Simulation summary

[MACE-MPA-0 (machine-learned potential)] Sr2Zn6Ga3 (P-62m): elastic constant C44 = 18.56 GPa, Poisson's ratio (Hill average) = 0.282, longitudinal speed of sound in a polycrystal = 3.554 km/s, transverse speed of sound in a polycrystal = 1.957 km/s, elastic Debye temperature = 235.8 K
[hybrid DFT (HSE06)] SrAg₂GaGe (I4mm, #107), substitutional Zn impurity at the Ag site, 1 in 10 (remark: doubtful: it includes the strain energy of another functional's geometry): substitution energy = -0.2 eV